Computed values

At the r2SCAN level, a C4 Hf2 Si1 Ti1(11-20) slab in P3m1, trigonal (8.5 Å thick film) shows a calculated E_gap of 0.97 eV.
According to MVS, a neutral native strontium interstitial in Rh4 Si3 Sr1 in P4/mmm, tetragonal (supercell of 32 atoms) has a D(E) averaged from about 0.4 eV below to about 0.4 eV above E_F of 0.395 states/eV per atom.
According to HISS, the (010) surface of Ca6S5 in C2/m (17.9 Å film) (remark: doubtful: it includes the strain energy of another functional's geometry) has a surface energy σ of 0.98 J/m².
At the r2SCAN level, a magnesium-on-palladium substitution in In7 Pd3 in Im-3m, cubic (1/12 substitution) shows an energy of substitution of 1.67 eV.
At the vdW-DF2 level, Co2PtPd in P4/mmm shows a D(E) averaged from about 0.2 eV below to about 0.2 eV above E_F of 1.134 states/eV per atom, a spin polarization P close to the Fermi level of -69.75 % and a maximum site-projected spin moment of 1.835 μ_B.
At the r2SCAN level, a neutral tellurium-on-palladium antisite defect in Pd3 Te8 in R-3, rhombohedral (supercell of 33 atoms) shows an average outward displacement of the defect's nearest neighbors of 0.277 Å and a largest host-atom relaxation distance of 0.336 Å.
According to r2SCAN, a chlorine-on-nitrogen substitution (next to 3 Nb and 3 Ta) in C1 N2 Nb2 Ta1 in P-6m2, hexagonal (1/16 substitution) has an a-axis length of 3.021 Å, a lattice parameter c of 16.75 Å, an average nearest-neighbor distance at the 6-coordinate dopant site of 2.384 Å and a relative change in volume per atom of 2.104 %.
At the PBEsol level, a neutral native niobium interstitial in Ba1 Nb5 O8 in P4/m, tetragonal (pure-element reservoirs, 28-atom supercell) shows an E_form of 7.24 eV.
At the LDA level, a phosphorus-on-selenium substitution in As1 Cu3 Se4 in P-43m, cubic (P doping level: 6.25%) shows a D(E) averaged from about 0.4 eV below to about 0.4 eV above E_F of 0.466 states/eV per atom.
At the HSE06 level, the (110) surface of MnCu2In in Fm-3m (6.5 Å film) (remark: doubtful: it includes the strain energy of another functional's geometry) shows a surface energy σ of 1.09 J/m².
At the r²SCAN+SOC level, C4 V1 W1 Zr2 in R3m, rhombohedral shows a D(E) averaged from about 0.2 eV below to about 0.2 eV above E_F of 0.359 states/eV per atom.
At the HSE06+D3(BJ) level, a selenium-on-oxygen substitution in As1 F1 O1 in P21, monoclinic (Se doping level: 12.5%) shows a calculated widest gap in the density of states around E_F of 4.260 eV and a calculated energy of the lowest unoccupied state relative to the highest occupied state of 4.260 eV.